Simulation summary

Calculations on Rb2CrO3 [P2_1/m] (temperature: 300) with Boltzmann equation in the hybrid HSE06 yield a HSE06-BTE average phonon linewidth normalized by frequency at room temperature of 8.40 %.
With Boltzmann equation in the hybrid HSE06, we obtain for Ca2Al4Si5O18 [Cccm] (temperature: 300) a HSE06-BTE average phonon linewidth normalized by frequency at room temperature of 1.21 % and a coherence fraction κC/κL at room temperature (HSE06, BTE) of 10.45 %.
Calculations on HfVO4 [P2/c] (temperature: 300) with Boltzmann equation in the hybrid HSE06 yield a HSE06-BTE average phonon linewidth normalized by frequency at room temperature of 1.97 % and a coherence fraction κC/κL at room temperature (HSE06, BTE) of 5.55 %.
With Boltzmann equation in the hybrid HSE06, we obtain for SrV2O5 [Pmmn] (temperature: 300) a HSE06-BTE average phonon linewidth normalized by frequency at room temperature of 1.67 % and a coherence fraction κC/κL at room temperature (HSE06, BTE) of 4.18 %.
Calculations on LiSnTe2 [C2/c] with Boltzmann equation in the hybrid HSE06 yield a HSE06-BTE average phonon linewidth normalized by frequency at room temperature of 11.32 %.
With Boltzmann equation in the hybrid HSE06, we obtain for Y2CTe [R-3m] (temperature: 300) a HSE06-BTE average phonon linewidth normalized by frequency at room temperature of 2.41 % and a coherence fraction κC/κL at room temperature (HSE06, BTE) of 2.36 %.
Calculations on LiFe2F6 [P4_2nm] (temperature: 300) with Boltzmann equation in the hybrid HSE06 yield a HSE06-BTE average phonon linewidth normalized by frequency at room temperature of 5.52 % and a coherence fraction κC/κL at room temperature (HSE06, BTE) of 23.03 %.
With Boltzmann equation in the hybrid HSE06, we obtain for Ca2V3O8 [C2/m] (temperature: 300) a HSE06-BTE average phonon linewidth normalized by frequency at room temperature of 4.18 % and a coherence fraction κC/κL at room temperature (HSE06, BTE) of 12.50 %.
Calculations on Y2ZrO5 [P2_1/c] (temperature: 300, grain: 20) with Boltzmann equation in the hybrid HSE06 yield a HSE06-BTE average phonon linewidth normalized by frequency at room temperature of 8.54 %.
With Boltzmann equation in the hybrid HSE06, we obtain for NiVO4 [C2/m] (temperature: 300) a HSE06-BTE average phonon linewidth normalized by frequency at room temperature of 1.50 % and a coherence fraction κC/κL at room temperature (HSE06, BTE) of 3.00 %.
Calculations on Hg2Sn2Sb3P [C2] (temperature: 300) with Boltzmann equation in the hybrid HSE06 yield a HSE06-BTE average phonon linewidth normalized by frequency at room temperature of 2.23 % and a coherence fraction κC/κL at room temperature (HSE06, BTE) of 3.30 %.
Calculations on Sr4Bi2O [I4mm] with Boltzmann equation in the hybrid HSE06 yield a HSE06-BTE average phonon linewidth normalized by frequency at room temperature of 9.52 %.
With Boltzmann equation in the hybrid HSE06, we obtain for K4MnBr6 [R-3c] (temperature: 300) a HSE06-BTE average phonon linewidth normalized by frequency at room temperature of 12.60 %.
With Boltzmann equation in the hybrid HSE06, we obtain for Hg3SeS2 [Cc] (temperature: 300) a HSE06-BTE average phonon linewidth normalized by frequency at room temperature of 6.89 %.
With Boltzmann equation in the hybrid HSE06, we obtain for CsGdS4 [P4/nbm] (temperature: 300) a HSE06-BTE average phonon linewidth normalized by frequency at room temperature of 1.80 % and a coherence fraction κC/κL at room temperature (HSE06, BTE) of 5.00 %.
Calculations on CoMn2O4 [I41/amd] (temperature: 300) with Boltzmann equation in the hybrid HSE06 yield a HSE06-BTE average phonon linewidth normalized by frequency at room temperature of 1.42 % and a coherence fraction κC/κL at room temperature (HSE06, BTE) of 2.82 %.
Calculations on GdTiSbO6 [P312] (temperature: 300) with Boltzmann equation in the hybrid HSE06 yield a HSE06-BTE average phonon linewidth normalized by frequency at room temperature of 1.72 % and a coherence fraction κC/κL at room temperature (HSE06, BTE) of 3.33 %.
With Boltzmann equation in the hybrid HSE06, we obtain for BeZnPb2As4 [I-4] (temperature: 300) a HSE06-BTE average phonon linewidth normalized by frequency at room temperature of 0.59 %.
Calculations on FeTi2O5 [Cmcm] (temperature: 300) with Boltzmann equation in the hybrid HSE06 yield a HSE06-BTE average phonon linewidth normalized by frequency at room temperature of 3.49 % and a coherence fraction κC/κL at room temperature (HSE06, BTE) of 9.70 %.
Calculations on wolframite-type manganese molybdate (temperature: 300) with Boltzmann equation in the hybrid HSE06 yield a HSE06-BTE average phonon linewidth normalized by frequency at room temperature of 3.41 % and a coherence fraction κC/κL at room temperature (HSE06, BTE) of 13.19 %.
Calculations on Ca2BN [P2_1/c] (temperature: 300) with Boltzmann equation in the hybrid HSE06 yield a HSE06-BTE average phonon linewidth normalized by frequency at room temperature of 1.58 % and a coherence fraction κC/κL at room temperature (HSE06, BTE) of 3.29 %.
With Boltzmann equation in the hybrid HSE06, we obtain for SnVO4 [I4_1md] (temperature: 300) a HSE06-BTE average phonon linewidth normalized by frequency at room temperature of 15.38 %.
Calculations on GaGe2Sb [I-42d] (temperature: 300) with Boltzmann equation in the hybrid HSE06 yield a HSE06-BTE average phonon linewidth normalized by frequency at room temperature of 0.53 %.
Calculations on Cs2SiS3 [C2/m] with Boltzmann equation in the hybrid HSE06 yield a HSE06-BTE average phonon linewidth normalized by frequency at room temperature of 8.33 %.
With Boltzmann equation in the hybrid HSE06, we obtain for NaLiSi2O5·2H2O [C2/c] a HSE06-BTE average phonon linewidth normalized by frequency at room temperature of 8.78 %.
Calculations on SrIn2As2 [P63/mmc] (temperature: 300) with Boltzmann equation in the hybrid HSE06 yield a HSE06-BTE average phonon linewidth normalized by frequency at room temperature of 0.99 %.
With Boltzmann equation in the hybrid HSE06, we obtain for PbHo2O2 [Cmcm] (temperature: 300) a HSE06-BTE average phonon linewidth normalized by frequency at room temperature of 1.29 % and a coherence fraction κC/κL at room temperature (HSE06, BTE) of 1.90 %.
Calculations on YCuOSe [P4/nmm] with Boltzmann equation in the hybrid HSE06 yield a HSE06-BTE average phonon linewidth normalized by frequency at room temperature of 8.83 %.
Calculations on CsAg5Te4 [P2/c] with Boltzmann equation in the hybrid HSE06 yield a HSE06-BTE average phonon linewidth normalized by frequency at room temperature of 13.82 %.
Calculations on MgVO3 [Cmcm] (temperature: 300) with Boltzmann equation in the hybrid HSE06 yield a HSE06-BTE average phonon linewidth normalized by frequency at room temperature of 1.51 % and a coherence fraction κC/κL at room temperature (HSE06, BTE) of 2.22 %.
Calculations on CuGeAsTe [Pmn2_1] (temperature: 300) with Boltzmann equation in the hybrid HSE06 yield a HSE06-BTE average phonon linewidth normalized by frequency at room temperature of 1.05 % and a coherence fraction κC/κL at room temperature (HSE06, BTE) of 0.84 %.
Calculations on Hg3CdTe4 [P-43m] (temperature: 300) with Boltzmann equation in the hybrid HSE06 yield a HSE06-BTE average phonon linewidth normalized by frequency at room temperature of 6.08 %.